Simulation summary

compound	space group	method	remark	energy of mixing from Ga2GeO5 and Al2GeO5 in the Pnnm structure [meV/atom]
triclinic ordered Al₁.₂₅Ga₀.₇₅GeO₅	P1, #1	LAK	doubtful: it includes the strain energy of another functional's geometry	2.839